Crystal	System	Method	Remark	Result
clean (0001) facet of Ru	reaction Ru(EtCp)(NC4H4) → C11H12NRu* + H* (by C-H scission; Ru(EtCp)(NC4H4) = (ethylcyclopentadienyl)(pyrrolyl)ruthenium) at a full inhibitor layer of acetylacetone (enol) (bound by Hacac → C5H7O2* + ½ H2; 2.5 per nm²), simulation cell cross-section 1.57 nm²	r²SCAN+rVV10	not checked against measurements; a spectator ligand has slipped on or left its metal; an unconfirmed saddle; other bonds change too; the inhibitors move aside, over an unknown barrier; the top may be a constrained point on the way into the layer	transition-state energy (relative to the separated reactants) 1.23 eV; activation barrier (from the adsorbed state) 2.16 eV; shift of the transition-state energy by the inhibitor (inhibited less uninhibited surface, each at its best site) 4.68 eV
hydroxylated monoclinic ZrO2(-111), with 4.5 bridging OH per nm²	reaction O-H* + Zr(NMe2)4 → O-Zr(NMe2)3* + HNMe2 (Zr(NMe2)4 = tetrakis(dimethylamido)zirconium) at a full inhibitor layer of bis(dimethylamino)dimethylsilane (bound by SiMe2(NMe2)2 + H* → SiC4H12N* + C2H7N; 2.3 per nm²), 1.33 nm² cell	ωB97M-V//r²SCAN+rVV10	not checked against measurements; from a constrained structure, not a true saddle; the reference layer relaxed to a lower form	transition-state energy (relative to the separated reactants) 4.47 eV; activation barrier (from the adsorbed state) 5.17 eV; shift of the transition-state energy by the inhibitor (inhibited less uninhibited surface, each at its best site) 7.18 eV
w-CoO(0001) with a bridging OH density of 5.7 × 10¹⁴ cm⁻² (Co native oxide model)	reaction [C5H7O2]* + MoCl5 → Cl* + [C5H7O2]MoCl4* at a full inhibitor layer of acetylacetone (enol) (bound by Hacac + OH* → C5H7O2* + H2O; 2.8 per nm²), simulation cell cross-section 1.40 nm²	r²SCAN+rVV10	not checked against measurements; from a constrained structure, not a true saddle; its electronic state is in doubt	transition-state energy (relative to the separated reactants) -1.04 eV; activation barrier (from the adsorbed state) 2.36 eV
amorphous Al2O3 with 7.2×10¹⁴ OH/cm²	reaction PCl3 → PCl2* + Cl*, simulation cell cross-section 1.11 nm²	rev-vdW-DF2//r²SCAN+rVV10	r2SCAN+rVV10 missed its lab check on barriers; a lower path may exist; one patch of a glass that a learned potential made; the slab has a lower form	transition-state energy (relative to the separated reactants) 0.27 eV
CaMgSi2O6 (amorphous)	reaction Si-O + H2O → Si-OH + H-O of one molecule with one Si-O bond, minimum encountered when sampling such bonds	r²SCAN+rVV10	barely checked against measurements; a learned potential made the glass; probably about 0.2 eV too low, to judge by coupled cluster on molecules; the search is unsure in glasses with a metal	transition-state energy (relative to the free gas and the empty glass) -0.28 eV
bare Mo(110)	reaction Mo(NtBu)2(NMe2)2 → Mo(NtBu)2(NMe2)* + NMe2* (Mo(NtBu)2(NMe2)2 = bis(tert-butylimido)bis(dimethylamido)molybdenum) at a full inhibitor layer of 3-hexyne (bound by hexyne → C6H9* + ½ H2; 3.3 per nm²), less one molecule per cell,, 1.54 nm² cell	rev-vdW-DF2//r²SCAN+rVV10	not checked against measurements; from a constrained structure, not a true saddle	transition-state energy (relative to the separated reactants) 2.28 eV; activation barrier (from the adsorbed state) 3.07 eV; shift of the transition-state energy by the inhibitor (inhibited less uninhibited surface, each at its best site) 6.30 eV
clean (0001) facet of Co	reaction [C4H7O]* + Ru(EtCp)2 → EtCp* + [C4H7O]Ru(EtCp)* (Ru(EtCp)2 = bis(ethylcyclopentadienyl)ruthenium) at a full inhibitor layer of butanal (bound by butanal → C4H7O* + ½ H2; 6.1 per nm²), less one molecule per cell,, simulation cell cross-section 1.47 nm²	optB88-vdW//r²SCAN+rVV10	not checked against measurements; a structure isn't fully relaxed; from a constrained structure, not a true saddle; the reference layer relaxed to a lower form	transition-state energy (relative to the separated reactants) 5.40 eV; activation barrier (from the adsorbed state) 6.11 eV
clean TiN (100) facet	reaction Ru(EtCp)(dmpd) → Ru(EtCp)* + dmpd* (Ru(EtCp)(dmpd) = (2,4-dimethylpentadienyl)(ethylcyclopentadienyl)ruthenium), simulation cell cross-section 1.16 nm²	RPBE//r²SCAN+rVV10	r2SCAN+rVV10 missed its lab check on barriers; a higher saddle may lie on the way; crowded by its periodic images	transition-state energy (relative to the separated reactants) 2.89 eV
amorphous hydrogenated silicon carbonitride (a-SiCN:H) containing 39 at.% hydrogen (Si36N22C28H54 model)	reaction Si-H + HF → Si-F + H2 of one molecule with one Si-H bond, one typical 1.47 Å Si–H bond, bonded neighbours: 1 H and 3 N for the target Si, 1 Si for the outgoing H	PBE0-D3(BJ) on r²SCAN+rVV10 geometries	barely checked against measurements; the glass is a bond-switching model; probably about 0.2 eV too low, to judge by coupled cluster on molecules	transition-state energy (relative to the free gas and the empty glass) 1.31 eV; activation barrier (from the molecule's lowest state beside the bond) 1.69 eV
a-Si3N4 surface bearing 4.3 NH2 groups and 4.3 NH groups per nm²	reaction N-H* + Ru(EtCp)2 → N-Ru(EtCp)* + EtCpH (Ru(EtCp)2 = bis(ethylcyclopentadienyl)ruthenium) at a full inhibitor layer of methanesulfonic acid (bound by MeSO3H + NH2* → CH3SO3* + NH3; 3.4 per nm²), simulation cell cross-section 1.16 nm²	HSE06-D3(BJ)//r²SCAN+rVV10	not checked against measurements; a higher saddle may lie on the way; its edge-sharing tetrahedra may be unusually reactive; one patch of a glass that a learned potential made; the slab has a lower form	transition-state energy (relative to the separated reactants) 3.73 eV; activation barrier (from the adsorbed state) 4.57 eV; shift of the transition-state energy by the inhibitor (inhibited less uninhibited surface, each at its best site) 2.05 eV
amorphous SiO2 with 4.1×10¹⁴ OH/cm²	reaction O-[C5H13O2Si]* + RuCp2 → O-Ru(C5H5)* + [C5H13O2Si]C5H5 (RuCp2 = bis(cyclopentadienyl)ruthenium) at a full inhibitor layer of trimethoxy(propyl)silane (bound by Si(nPr)(OMe)3 + H* → SiC5H13O2* + CH4O; 2.8 per nm²), less one molecule per cell,, simulation cell cross-section 1.45 nm²	HSE06-D3(BJ)//r²SCAN+rVV10	not checked against measurements; a higher saddle may lie on the way; from a constrained structure, not a true saddle; one patch of a glass that a learned potential made; the slab has a lower form	transition-state energy (relative to the separated reactants) 3.33 eV; activation barrier (from the adsorbed state) 4.08 eV
amorphous HfO2 with 6.7×10¹⁴ OH/cm²	reaction MoO2Cl2 → MoO2Cl* + Cl* at a full inhibitor layer of trimethoxy(propyl)silane (bound by Si(nPr)(OMe)3 + H* → SiC5H13O2* + CH4O; 2.5 per nm²), less one molecule per cell,, simulation cell cross-section 1.19 nm²	optB88-vdW//r²SCAN+rVV10	not checked against measurements; from a constrained structure, not a true saddle; one patch of a glass that a learned potential made	transition-state energy (relative to the separated reactants) -1.12 eV; activation barrier (from the adsorbed state) 0.44 eV; shift of the transition-state energy by the inhibitor (inhibited less uninhibited surface, each at its best site) 0.39 eV
bare Cu(111)	reaction Hf(NMe2)4 → Hf(NMe2)3* + NMe2* (Hf(NMe2)4 = tetrakis(dimethylamido)hafnium) at a full inhibitor layer of ethanethiol (bound by EtSH → C2H5S* + ½ H2; 6.1 per nm²), less one molecule per cell,, 1.48 nm² cell	r²SCAN+rVV10	not checked against measurements; from a constrained structure, not a true saddle	transition-state energy (relative to the separated reactants) 1.73 eV; activation barrier (from the adsorbed state) 2.51 eV
clean (110) facet of W	reaction HfCl4 → HfCl4* (between the inhibitors) at a full inhibitor layer of diethyl disulfide (bound by Et2S2 → 2 C2H5S*; 2.7 per nm²), less one molecule per cell,, simulation cell cross-section 1.48 nm²	r²SCAN+rVV10	not checked against measurements; the inhibitors move aside, over an unknown barrier; the top may be a constrained point on the way into the layer	transition-state energy (relative to the separated reactants) -0.66 eV
amorphous TiO2 with 4.1×10¹⁴ OH/cm²	reaction O-H* + MoCl5 → O-MoCl4* + HCl at a full inhibitor layer of acetylacetone (enol) (bound by Hacac + OH* → C5H7O2* + H2O; 2.0 per nm²), simulation cell cross-section 1.46 nm²	rev-vdW-DF2//r²SCAN+rVV10	not checked against measurements; one patch of a glass that a learned potential made	transition-state energy (relative to the separated reactants) -0.34 eV; activation barrier (from the adsorbed state) 0.41 eV; shift of the transition-state energy by the inhibitor (inhibited less uninhibited surface, each at its best site) 0.37 eV; reaction energy (from the separated reactants to the adsorbed products) -1.08 eV; reaction energy (from the separated reactants to the separated products) -0.86 eV
borosilicate glass with four B to 15 Si (modelled as Si30B8O72)	reaction Si-O + H2O → Si-OH + H-O of one molecule with one Si-O bond, lowest found in a search over such bonds	r²SCAN on r²SCAN+rVV10 geometries	barely checked against measurements; the glass is a bond-switching model; probably about 0.2 eV too low, to judge by coupled cluster on molecules	transition-state energy (relative to the free gas and the empty glass) 0.55 eV
Hf2Si2O5N2 (amorphous)	reaction Hf-N + H2O → Hf-OH + H-N of one molecule with one Hf-N bond, at one 2.17 Å bond picked as typical, with the attacked Hf bonded to 3 N and 5 O, and the leaving N to 1 Si and 3 Hf at angles of 90°, 109° and 125° to the bond	r²SCAN on r²SCAN+rVV10 geometries	barely checked against measurements; a learned potential made the glass; other bonds change too; probably about 0.2 eV too low, to judge by coupled cluster on molecules; the search is unsure in glasses with a metal; the attacked bond doesn't fully break; a higher saddle may lie on the way	transition-state energy (relative to the free gas and the empty glass) 0.90 eV; activation barrier (from the molecule's lowest state beside the bond) 0.93 eV
hydrogenated amorphous silicon carbide (SiC:H) with 42% H (modelled as Si40C44H60)	reaction Si-C + H2 → Si-H + H-C of one molecule with one Si-C bond, at one 1.94 Å bond picked for a low transition state, with the attacked Si bonded to 3 C and 1 Si, and the leaving C to 1 H and 3 Si at angles of 105°, 111° and 112° to the bond	r²SCAN+rVV10	barely checked against measurements; the glass is a bond-switching model; other bonds change too; probably about 0.2 eV too low, to judge by coupled cluster on molecules	transition-state energy (relative to the free gas and the empty glass) 2.00 eV; activation barrier (from the molecule's lowest state beside the bond) 1.25 eV
Cl-terminated Si(100)-(2×1), one Cl per surface dimer atom	reaction Cl* + Si2H6 → H* + SiH2(SiH3)Cl, simulation cell cross-section 1.18 nm²	rev-vdW-DF2//r²SCAN+rVV10	r2SCAN+rVV10 missed its lab check on barriers	transition-state energy (relative to the separated reactants) 1.23 eV
bare (001) face of TiSi2 in the C54 structure (Strukturbericht notation)	reaction [C5H4N]* + Ru(tmm)(CO)3 → [C5H4N]Ru(tmm)(CO)2* + CO (Ru(tmm)(CO)3 = tricarbonyl(trimethylenemethane)ruthenium) at a full inhibitor layer of pyridine (bound by pyridine → C5H4N* + H*; 3.8 per nm²), less one molecule per cell,, simulation cell cross-section 1.57 nm²	optB88-vdW//r²SCAN+rVV10	not checked against measurements; a structure isn't fully relaxed; from a constrained structure, not a true saddle; the slab has a lower form; the true top may be higher	transition-state energy (relative to the separated reactants) 1.67 eV; activation barrier (from the adsorbed state) 2.50 eV
Cu2O(100) with 5.6 bridging OH/nm² (model of native copper oxide)	reaction O-[C3H9Si]* + MoCl5 → O-MoCl4* + [C3H9Si]Cl at a full inhibitor layer of (dimethylamino)trimethylsilane (bound by SiMe3(NMe2) + H* → SiC3H9* + C2H7N; 2.8 per nm²), simulation cell cross-section 1.43 nm²	r²SCAN+rVV10	not checked against measurements; an unconfirmed saddle	transition-state energy (relative to the separated reactants) 1.30 eV
amorphous Ta2O5 with 4.7 OH per nm²	reaction HfCp(OMe)3 → HfC8H14O3(H)* (in which the surface's O-H bond parts, with what it took from the surface in brackets; HfCp(OMe)3 = (cyclopentadienyl)trimethoxohafnium), 1.27 nm² cell	HSE06-D3(BJ)//r²SCAN+rVV10	r2SCAN+rVV10 missed its lab check on barriers; from a constrained structure, not a true saddle; one patch of a glass that a learned potential made; the slab has a lower form	transition-state energy (relative to the separated reactants) -2.28 eV